First-principles data

NiSn3Pb (C2221)
functional: DFT-PBEsol
V/N: 24.2 Å^3/atom

orthorhombic MgCdZn$_3$Se$_5$ (Imm2, #44)
functional: DFT-HSE06
computed electronic band gap: 2.33 eV

SrCaSc4O8 (F-43m), +1.5% biaxial strain in the (110) plane
functional: PET-OMat-S (machine-learned potential)
V/N: 14.3 Å^3/atom

monoclinic AuInTe$_4$ (C2/m, #12)
functional: SevenNet-0 (machine-learned potential)
remark: without LO-TO splitting
highest-frequency Γ mode without LO–TO splitting: 154 cm-1

orthorhombic YCuZn (Cmcm, #63)
functional: DFT-r2SCAN
average DOS within approximately ±0.2 eV of the Fermi level: 0.573 states/eV per atom
orientationally averaged unscreened plasma frequency: 4.641 eV
mean ρ$_0$ × λ over crystal directions: 13.50 10⁻¹⁶ Ω m²

Sc4Al3N7 (R3m)
functional: DFT-PBEsol
ΔH$_f$: -1.69 eV/atom

orthorhombic BaSr$_2$O$_3$ (Immm, #71)
functional: DFT-PBEsol
remark: without LO-TO splitting
highest-frequency Γ mode without LO–TO splitting: 345 cm-1

orthorhombic MoW$_3$Ir$_2$Cu$_2$ (C222, #21)
functional: TM
remark: doubtful: it includes the strain energy of another functional's geometry
E$_{mix}$ (ref. W$_2$IrCu and Mo$_2$IrCu, both I4/mmm): -3.029 meV/atom

rhombohedral ScInSe$_2$ (R3m, #160)
functional: DFT-HSE06
V/N: 25.7 Å^3/atom

hexagonal Nb$_4$GeSiN$_2$ (P$\bar{6}$m2, #187)
functional: N12
average DOS within approximately ±0.2 eV of the Fermi level: 0.494 states/eV per atom

trigonal W$_2$MoGeC$_4$ (P3m1, #156), ε$_{biax}$ = +0.5% in the (11$\bar{2}$0) plane
functional: mBEEF
average DOS within approximately ±0.2 eV of the Fermi level: 0.493 states/eV per atom

rhombohedral Mg$_2$Cu$_3$Ge (R$\bar{3}$m, #166)
functional: DFT-PBEsol
average DOS within approximately ±0.2 eV of the Fermi level: 0.269 states/eV per atom
orientationally averaged unscreened plasma frequency: 5.995 eV
bare in-plane plasma frequency ω$_p$,ab: 5.848 eV
free-carrier plasma energy in the c direction: 6.280 eV
mean ρ$_0$ × λ over crystal directions: 12.66 10⁻¹⁶ Ω m²
in-plane ρ$_0$ × λ (⊥ c): 13.06 10⁻¹⁶ Ω m²